Simulation summary

C3 Hf2 Ta2 in #12 was studied in r2SCAN, where its average volume per atom equals 13 A^3/atom. Within r²SCAN+SOC, Ca4 S1 Sb2 in #139 is found to have an average volume per atom of 31 A^3/atom. Au2Ag2Ga in Cmcm was studied in SG4, where its average volume per atom equals 17 A^3/atom. Within PBEsol, Cd3 Hg4 S1 Te6 in #160 is found to have an average volume per atom of 33 A^3/atom.